Calculated properties

* cubic Sc2O3 [Ia-3], As on O's site: DD-RSH-CAM (remark: an unsure finite-size correction; the carriers may be the host's own; a charge may not be stable; the host's gap may be too wide; this method missed its lab check) (7+/5+) defect level above the top of the valence band 1.36 eV, (7+/5+) defect level below the bottom of the conduction band 5.92 eV
* zinc-blende aluminum arsenide, Zn dopant on an Al site, ground-state structure at each charge state q: DD-r2SCAN (remark: not checked against measurements) (0/1-) defect level above the top of the valence band 0.22 eV, linear pressure coefficient of ε(0/-1) − E_VBM 1 meV/GPa, pressure coefficient of EC − ε(0/-1) -19 meV/GPa